{"formula": "C_Si defect in the topmost plane of the Si-terminated (021) surface of ZrSi2", "case": "axes c < a < b", "xc": "rev-vdW-DF2", "C z-coordinate relative to the top atoms of the clean slab (positive towards vacuum) [Å]": -0.68, "distance of C from the ideal lattice position [Å]": 0.70, "shortest C–Si distance [Å]": 1.85, "Bader charge on C [e]": -1.93, "maximum host-atom displacement [Å]": 0.19}
{"formula": "transition-state structure for C diffusing into RhAl(110) (Al/Rh termination)", "case": "between the most stable absorbed states of C at depths ≤ 2.15 Å and 2.15–4.3 Å, at 1.3 atoms/nm²", "xc": "rev-vdW-DF2", "C z-coordinate relative to the top atoms of the clean slab (positive towards vacuum) [Å]": -3.13, "shortest C–Rh distance [Å]": 1.92, "shortest C–Al distance [Å]": 1.96, "Bader charge on C [e]": -1.56}
{"formula": "one C atom filling a single Si vacancy 3.8 Å beneath the Co/Si-terminated (110) facet of CoSi2", "xc": "rev-vdW-DF2", "C z-coordinate relative to the top atoms of the clean slab (positive towards vacuum) [Å]": -4.25, "distance of C from the ideal lattice position [Å]": 0.55, "shortest C–Co distance [Å]": 1.87, "Bader charge on C [e]": -0.78, "maximum host-atom displacement [Å]": 0.99}
{"formula": "one C atom replacing one Si atom 0.6 Å under the Si-terminated (111) face of TiSi2 in the C54 structure", "case": "lattice parameters a < b < c", "xc": "rev-vdW-DF2", "remark": "the clean surface is partly reconstructed; a host atom moved far off its site", "C z-coordinate relative to the top atoms of the clean slab (positive towards vacuum) [Å]": -0.70, "distance of C from the ideal lattice position [Å]": 0.68, "shortest C–Si distance [Å]": 1.85, "shortest C–Ti distance [Å]": 2.05, "Bader charge on C [e]": -1.72, "maximum host-atom displacement [Å]": 1.46}